Computed values

Mg-Zn-Ga compound MgZnGa6 [P4/mmm, no. 123], aluminum-for-gallium substitution (next to 8 Ga, 2 Mg and 2 Zn), sublattice concentration 1/24 by DFT-PBEsol → substitution energy 0.05 eV
Au4GeO4 [P4_2/n, no. 86] by DFT-r2SCAN → mean electron mass 0.70 electron masses
tin bismuth telluride Sn4BiTe5 [R-3m, no. 166], neutral tin vacancy (site 1 of 2), 30 atoms/cell by vdW-DF-cx → density of states within about 0.4 eV of the Fermi level 0.293 states/eV per atom
Ti2Hf4CN5 [P3m1, no. 156], neutral nitrogen-on-carbon antisite defect, 48 atoms/cell by DFT-r2SCAN → density of states within about 0.4 eV of the Fermi level 0.308 states/eV per atom
Hf-Zr-Ta-Sn compound HfZrTa2Sn2 [Fmm2, no. 42] by DFT-r2SCAN → volume 21.0 Å³ per atom
thallium bromide TlBr [P6_3/mmc, no. 194], (10-10) slab, 11.6 Å thick by TASK → calculated band gap 4.28 eV [experiment: bulk TlBr (CsCl type, Pm-3m): band gap 2.68 eV]
Ba6Os2N6O [R-3] by HISS (remark: doubtful: the cell isn't fully relaxed) → calculated band gap 0.00 eV
Cs2MgSnTe4 [I-42m], Ba substituting for Cs, 1 in 8 by DFT-HSE06 → substitution energy -0.49 eV
CoCd2As2O8 [P-1, no. 2] by PBEsol+DMFT → largest lasting moment of a d shell in the paramagnet 2.875 μB, largest instantaneous moment of a d shell 2.900 μB
nickel tin arsenide Ni5SnAs2, (001) thin film, about 11 Å thick, orientation given in the ordered crystal's axes, with bismuth in place of the outermost arsenic by DFT-PBEsol → density of states within about 0.2 eV of the Fermi level 0.626 states/eV per atom
zinc phosphide ZnP2 [Pna2_1, no. 33], (100) slab, 18.4 Å thick by MS-PBEl (remark: doubtful: it includes the strain energy of another functional's geometry) → surface energy 0.47 J/m²
W-Ru-Ni compound WRu2Ni2 [Fmm2, no. 42] by DFT-r2SCAN → lattice constant a 3.751 Å, lattice constant b 3.753 Å, lattice constant c 18.23 Å, density 13.03 g/cm³, mean distance to the nearest neighbour 2.579 Å, mean distance from W to its 12 nearest neighbours 2.671 Å